{"compound": "Ni4Sc3Y", "space_group": "R-3m", "system": "neutral yttrium vacancy, 32-atom cell", "method": "DFT-LDA", "density of states within about 0.4 eV of the Fermi energy [states/eV per atom]": 0.694}
{"compound": "LaNiO2", "space_group": "P4/mmm", "system": "Cl substituting for O, 1 in 16", "method": "DFT (r2SCAN)", "density of states within about 0.4 eV of the Fermi energy [states/eV per atom]": 0.096, "total spin moment per cell [μB]": 0.000, "maximum spin magnetic moment on a single atom [μB]": 0.999}
{"compound": "PdFeYSi2", "space_group": "I-4m2", "system": "(100) slab, 11.8 Å film", "method": "DFT (r2SCAN)", "remark": "doubtful", "density of states within about 0.2 eV of the Fermi energy [states/eV per atom]": 0.562, "DOS spin polarization near EF [%]": -6.19, "maximum spin magnetic moment on a single atom [μB]": 2.240}
{"compound": "Ti2NbHfO8", "space_group": "Cmmm", "system": "(100) slab, 9.9 Å film", "method": "hybrid DFT (HSE06)", "net magnetic moment μ [μB/atom]": 0.08}
{"compound": "PtNi3Co8W4", "space_group": "I4/mmm", "method": "DFT (r2SCAN)", "volume per atom [Å3/atom]": 11.7}
{"compound": "Mn2Y3Ge7", "space_group": "Cmmm", "system": "silicon incorporated on the germanium sublattice (site 2 of 4), 14.3% Si", "method": "HISS", "density of states within about 0.4 eV of the Fermi energy [states/eV per atom]": 0.361}
{"compound": "Zn5MgS5Se", "space_group": "P3m1", "system": "phosphorus incorporated on the selenium sublattice, 1 in 4", "method": "r2SCAN+D3(BJ)-ATM", "remark": "doubtful: the moment doesn't fit the electron count, so bands are partly filled on this k-mesh", "total spin moment per cell [μB]": 0.556, "maximum spin magnetic moment on a single atom [μB]": 0.165}
{"compound": "Mg2Ca6N", "space_group": "Fm-3m", "system": "neutral interstitial calcium, 36-atom cell", "method": "DFT-LDA", "density of states within about 0.4 eV of the Fermi energy [states/eV per atom]": 0.807}
{"compound": "CrLiGe2O6", "space_group": "C2/c", "system": "(001) slab, 10.2 Å film", "method": "DFT (r2SCAN)", "electron affinity [eV]": 4.91}
{"compound": "CuPtFe", "space_group": "Imm2", "system": "(010) slab, 9.1 Å film", "method": "hybrid DFT (HSE06)", "calculated energy gap [eV]": 0.00}
{"compound": "Te2Se", "space_group": "P63mc", "system": "sheet, 1 layer", "method": "TASK", "remark": "doubtful", "ionisation energy [eV]": 5.82}
{"compound": "Ta2W", "space_group": "I4/mmm", "system": "(001) surface, 9.8 Å film", "method": "DFT (r2SCAN)", "average nearest-neighbor distance [Å]": 2.728, "film thickness t from the outermost nuclear positions [Å]": 7.840, "separation of the closest pair of atoms [Å]": 2.699}
{"compound": "stannite copper zinc tin sulfide", "system": "rhenium incorporated on the tin sublattice, 1 in 5", "method": "hybrid DFT (HSE06)", "substitution energy E_sub [eV]": 1.90}
{"compound": "GaAl4P2Sb2As", "space_group": "C2", "method": "MACE-MPA-0 (machine-learned potential)", "volume per atom [Å3/atom]": 24.5}
{"compound": "Zr2Ir3Ni3", "space_group": "Pmmm", "method": "DFT (PBEsol)", "incompressibility [GPa]": 240}
{"compound": "ZnWO4 (zinc tungstate)", "space_group": "P2_1/c", "system": "(001) slab, 5.1 Å film", "method": "vdW-DF3-opt1", "calculated minimum direct band gap [eV]": 2.842}
{"compound": "ordered Hf0.375Zr0.625N", "space_group": "R-3m", "system": "carbon incorporated on the nitrogen sublattice (next to 3 Hf and 3 Zr), 1 in 16", "method": "DFT (r2SCAN)", "density of states within about 0.4 eV of the Fermi energy [states/eV per atom]": 0.298}
{"compound": "TaCoTe5", "space_group": "Cmcm", "system": "sheet, 1 layer", "method": "rVV10", "formation enthalpy [eV per atom]": -0.04}
{"compound": "Zn5Ag4Pd", "space_group": "P4/mmm", "system": "(101) slab, 12.1 Å film", "method": "hybrid DFT (HSE06)", "remark": "doubtful: it includes the strain energy of another functional's geometry", "surface formation energy [J m-2]": 1.16}
{"compound": "alpha-quartz GeO2", "space_group": "P3121", "system": "Bi substituting for Ge, 1 in 9", "method": "DFT (PBEsol)", "substitution energy E_sub [eV]": 3.33}
{"compound": "GaMo6Si", "space_group": "Pm-3", "system": "aluminum incorporated on the silicon sublattice, 1 in 4", "method": "DFT (PBEsol)", "density of states within about 0.4 eV of the Fermi energy [states/eV per atom]": 0.464}
{"compound": "Ag2SrTe2", "space_group": "I4/mmm", "system": "arsenic incorporated on the tellurium sublattice, 1 in 18", "method": "PET-OMAD-S (machine-learned potential)", "substitution energy E_sub [eV]": 0.66}
{"compound": "Nb4GeSe8", "space_group": "P-1", "method": "mBEEF", "density of states within about 0.4 eV of the Fermi energy [states/eV per atom]": 0.494}
{"compound": "Hf2Zr2CN", "space_group": "C2", "method": "MACE-MPA-0 (machine-learned potential)", "alloy formation enthalpy from the I-4m2 parent compounds Zr4CN and Hf4CN [meV per atom]": 2.756}
{"compound": "AuAgK2S2", "space_group": "C2/m", "system": "(010) slab, 6.3 Å film", "method": "hybrid DFT (HSE06)", "electron affinity [eV]": 2.29}
{"compound": "NiAl2O4 (nickel aluminum oxide)", "space_group": "I4_1/amd", "system": "tin incorporated on the nickel sublattice, 1 in 4", "method": "hybrid DFT (HSE06)", "total spin moment per cell [μB]": 4.005, "maximum spin magnetic moment on a single atom [μB]": 1.691}
{"compound": "ordered NbAs0.125P0.875", "space_group": "P1", "system": "neutral phosphorus vacancy (site 4 of 4), 32-atom cell", "method": "hybrid DFT (HSE06)", "calculated energy gap between occupied and unoccupied states [eV]": 0.000}
{"compound": "Pt5Ti3", "space_group": "P4/mmm", "method": "r2SCAN+SOC", "density of states within about 0.2 eV of the Fermi energy [states/eV per atom]": 0.494}
{"compound": "InAgCu2Ba", "space_group": "I4mm", "method": "DFT (r2SCAN)", "formation enthalpy [eV per atom]": -0.12}
{"compound": "ordered Hf1.5Zr0.5Pt2GaBi", "space_group": "C2", "method": "DFT (PBEsol)", "formation enthalpy [eV per atom]": -0.83}
{"compound": "HfAg2Cl6", "space_group": "P-31m", "system": "two-dimensional (2D) nanosheet, 1 layer", "method": "mTASK", "calculated minimum direct band gap [eV]": 3.912}
{"compound": "Cu2CdGeTe4", "space_group": "I-42m", "system": "Ti substituting for Cd, 1 in 5", "method": "hybrid DFT (HSE06)", "remark": "doubtful: a hybrid seldom loses a moment, so this one has probably kept a false state from its start", "calculated largest eigenvalue gap in the neighborhood of the Fermi level [eV]": 0.494, "total spin moment per cell [μB]": 0.000, "maximum spin magnetic moment on a single atom [μB]": 0.894}